Calculated properties

rock-salt magnesium monoxide, substitutional C on the O site, charge -1, spin 1/2, about D3d symmetry, nucleus: O with 6 Mg at 2.04 to 2.14 Å, 3.07 Å from the atom with the most spin, mean of 6 alike; hybrid DFT (HSE06); a<sub>iso</sub>(¹⁷O) 2.91 MHz; electron–nuclear dipolar coupling constant T for ¹⁷O (A∥ = A<sub>iso</sub> + 2T) 0.07 MHz; ¹⁷O quadrupole coupling constant 0.86 MHz; EFG asymmetry parameter η 0.25; Voronoi spin population of the atom -0.002 electrons; p contribution to the site's PAW-sphere spin magnetisation -0.001 electrons
bare α-Al2O3(0001), N atom (in C2H6N; bonded to 2 C, and to Al of the surface) of the adsorbed product of the step SiMe3(NMe2) → SiMe3* + NMe2*, coverage 0.73 per nm²; HSE06 ΔSCF on r2SCAN+rVV10 geometries (remark: not checked against measurements; the product may have lower forms); ΔBE(N 1s) vs. N bonded to 2 C and 1 Si in Me3SiNMe2(g) -2.41 eV
amorphous InGaZnO4 of low density (5.24 g/cm³), In atom (bonded to 6 O; 3.83 Å from the defect) (the lower in shift of 2 such) at an O vacancy holding one H (charge +1; as H on metal; the missing O was bonded to 2 In and 1 Zn; nearest metals In at 2.0 Å, In at 2.1 Å, Zn at 2.2 Å, Zn at 3.1 Å and Ga at 3.2 Å); DFT (r2SCAN) (remark: not checked against measurements; a learned potential made the glass; without the cell's charged background, about 0.2 eV higher per unit of positive charge; with the core hole its sign may differ); initial-state In 1s binding energy relative to the average for indium in the defect-free film -0.06 eV; initial-state In 1s core-level binding energy shift relative to the same atom in the defect-free structure 0.01 eV
an extra La atom in hydrogenated amorphous carbon (a-C:H) with 36% H, charge 0, mean over cells' lowest sites; DD-PBE0 on r2SCAN geometries (remark: not checked against measurements; the glass is a bond-switching model; the glass settled further in some cells); insertion energy relative to an isolated La atom -3.22 eV
gaseous GeEt2Cl2, name: dichlorodiethylgermane; ωB97M-V//ωB97X-D3(BJ); C 2p component of the MO emptied upon vertical ionization 53 %; Cl 3p component of the MO emptied upon vertical ionization 25 %; H 1s component of the MO emptied upon vertical ionization 10 %; Ge 4p component of the MO emptied upon vertical ionization 9 %; RMS radius of the orbital vacated by vertical ionization 2.3 angstrom
non-crystalline In–Ga–Zn oxide with [In]:[Ga]:[Zn] = 4:2:3, Ga atom (bonded to 5 O; 3.21 Å from the defect) at an O vacancy holding one H (charge -1; as H on metal; the missing O was bonded to 2 In and 1 Ga; nearest metals Ga at 1.7 Å, In at 2.1 Å, Zn at 2.7 Å, In at 3.4 Å and Zn at 3.5 Å); DFT (r2SCAN) (remark: such values missed their lab check; a learned potential made the glass; it may ionize in a larger cell; metals trap two of the electrons, and in HSE06 such forms are almost never as stable as charge +1; includes a lasting rearrangement of the glass); C_Q (e²qQ/h) of ⁷¹Ga 8.0 MHz; EFG asymmetry parameter η 0.86
non-crystalline SiO<sub>2</sub> with 4.1 surface OH groups per square nanometer, reaction O-H* + Hf(NMe2)4 → O-Hf(NMe2)3* + HNMe2 (Hf(NMe2)4 = tetrakis(dimethylamido)hafnium) at a full inhibitor layer of butylphosphonic acid (bound by BuPO3H2 + OH* → PC4H10O3* + H2O; 3.4 per nm²), less one molecule per cell,, 1.45 nm² cell; r2SCAN+rVV10 (remark: not checked against measurements; one patch of a glass that a learned potential made; the separated products may be too high; the slab has a lower form); overall energy change of reaction from isolated reactants to isolated products -1.01 eV
Pb at the Σ9 (221)[1-10] symmetric tilt grain boundary in fcc Al, substituting for Al 0.6 Å from the boundary plane, one solute atom per 0.96 nm²; DFT (r2SCAN) (remark: this method missed its lab check); E<sub>seg</sub> vs. substitutional solute in bulk Al (E<sub>seg</sub> < 0: segregation favored) -0.66 eV
a single Mo adatom on Ir(111) under 1.5% of biaxial tension; transition-state theory on PBEsol with r2SCAN+rVV10's prefactor (remark: not checked against measurements); Γ<sub>hop</sub> per path in the easiest direction at 25 °C 120 s⁻¹; Γ<sub>hop</sub> per path in the easiest direction at 100 °C 15000 s⁻¹; Γ<sub>hop</sub> per path in the easiest direction at 250 °C 3.9e+06 s⁻¹; Γ<sub>hop</sub> per path in the easiest direction at 400 °C 8.3e+07 s⁻¹
cerium-doped HfO<sub>2</sub> in the polar Pca2_1 phase, Ce on 3.12% of cation sites, stress-free, one quasi-random Hf31CeO64 cell; DFT-LDA; a lattice parameter 5.191 angstrom; lattice constant b 4.992 angstrom; c lattice parameter 5.012 angstrom
p(2×2)-reconstructed Si(100) slab (initially adsorbate-free, tilted dimers) with H added at a surface density of 3.4 nm⁻², recoil ejection of SiH from the surface, kick along the outward normal to the group SiH as a whole, which has 3 Si-Si bonds to the surface and whose Si lies 1.39 Å below the highest atom, 1.18 nm² cell at 0 K, one trajectory after a recoil of 9.649 eV; r2SCAN molecular dynamics; SiH height at 76.25 fs relative to its initial position 3.52 angstrom; SiH height at 94.46 fs relative to its initial position 4.01 angstrom; SiH height at 115.8 fs relative to its initial position 4.51 angstrom
orthorhombic NiSi (nickel monosilicide) (Pnma), F<sub>i</sub> diffusion, on the way F takes a site of Si and pushes that atom out, at the highest saddle for diffusion in three dimensions, F next to 2 Si and 2 Ni; DFT (r2SCAN) (remark: rough, from a coarse k-mesh); Ω<sub>rel</sub> 13.7 Å^3
isolated neutral Os–Pt atom pair, lowest electronic state found, spin-unrestricted; scalar-relativistic r2SCAN; number of spin-up minus spin-down electrons with the atoms 1.6 Å apart 0.00; number of spin-up minus spin-down electrons with the atoms 1.8 Å apart 4; number of spin-up minus spin-down electrons with the atoms 2 Å apart 4; number of spin-up minus spin-down electrons with the atoms 2.2 Å apart 4
the reaction Ru(cyclo[C(CHCH3)CHCHCHCH])(EtCp)* → Ru(EtCp)* + cyclo[C(CHCH3)CHCHCHCH]* on Ru(10-11); r2SCAN+rVV10//rev-vdW-DF2 (remark: this method puts whole depositions too far uphill); ΔE<sub>rxn</sub> (species adsorbed separately) -0.71 eV
clean Mo(110), tricarbonyl(trimethylenemethane)ruthenium adsorbed on a full inhibitor layer of (dimethylamino)trimethylsilane (bound by SiMe3(NMe2) → SiC5H14N* + ½ H2; 2.0 per nm²), less one molecule per cell,, 1.54 nm² cell; transition-state theory on rev-vdW-DF2//r2SCAN+rVV10 (remark: not checked against measurements; the adsorbed molecule has taken so much charge that it has all but reacted; with estimated vibrations); Arrhenius activation energy of molecular desorption at 250 °C 5.22 eV; base-10 logarithm of the rate constant for desorption of the intact molecule in s⁻¹ at 150 °C -42.4; base-10 logarithm of the rate constant for desorption of the intact molecule in s⁻¹ at 250 °C -30.5; base-10 logarithm of the rate constant for desorption of the intact molecule in s⁻¹ at 350 °C -22.4
aqueous conversion of [Ce(C2H3O2)2(H2O)6]⁺ (capped square antiprismatic, doublet, ligand bound by 3 carboxyl O) to [Ce(C2H3O2)2(H2O)6]⁺ (bicapped square antiprismatic, doublet, ligand bound by 4 carboxyl O), ligand, in any protonation state: acetate; PBE0-D3(BJ)/SMD//B3LYP-D4 with no outer waters (remark: not checked against measurements); standard free energy change ΔG° at 25 °C 14.8 kJ mol⁻¹